{"compound": "SrInGa", "space_group": "Pnma", "method": "GGA-PBEsol", "crystallographic density Dx [g/cc]": 5.839, "average nearest-neighbour interatomic distance [Å]": 2.957, "cell parameter a [Å]": 7.880, "unit cell dimension b [Å]": 4.840, "lattice parameter c [Å]": 8.118, "mean bond length between the Ga site and its 9 nearest neighbours [Å]": 3.157}
{"compound": "Si2CGe", "space_group": "R3m", "method": "GGA-PBE", "formation energy from the elements [eV per atom]": 0.34}
{"compound": "CrB-type HfAl", "system": "at 10 gigapascals", "method": "GGA-PBE", "density of electronic states g(E) within roughly 0.2 eV on either side of the Fermi level [states/eV per atom]": 0.528, "Fermi velocity averaged over the Fermi surface [10⁵ m/s]": 4.984}
{"compound": "titanium trialuminide (TiAl3)", "space_group": "P4/mmm", "method": "WC", "calculated band gap Eg [eV]": 0.00, "expt.": "TiAl3 (phase not stated): band gap = 0 eV (metallic, no gap)"}
{"compound": "PbGe2C3", "space_group": "P3m1", "method": "GW (G₀W₀@LDA)", "calculated direct gap Eg,dir [eV]": 1.295}
{"compound": "MgZn2O3", "space_group": "Cm", "method": "PET-OMat-S (machine-learned potential)", "volume per atom [Å^3/atom]": 12.3}
{"compound": "Ga3PAsSb", "space_group": "Cm", "method": "GGA-PBE", "volume per atom [Å^3/atom]": 24.8}
{"compound": "Ti3P-type Ta3Si", "system": "+1.6% strain applied along the [001] axis", "method": "PET-OMAD-S (machine-learned potential)", "volume per atom [Å^3/atom]": 16.6}
{"compound": "Mg14CuFeO16", "space_group": "P4/mmm", "method": "r²SCAN", "remark": "doubtful", "degree of spin polarisation around EF [%]": -97.59}
{"compound": "WC-type molybdenum monophosphide", "system": "-3% (10-10) biaxial strain", "method": "PET-OMAD-S (machine-learned potential)", "E_strain [meV/atom]": 32.57, "average in-plane stress (σxx + σyy)/2 (tensile > 0) [GPa]": -12.80}
{"compound": "strontium carbodiimide (SrCN2)", "space_group": "R-3m", "system": "in the CaCN2 lattice", "method": "HSE06@PBE", "calculated band gap Eg [eV]": 4.75}
{"compound": "BaSrBi", "space_group": "I4/mmm", "method": "SevenNet-0 (machine-learned potential)", "volume per atom [Å^3/atom]": 43.2}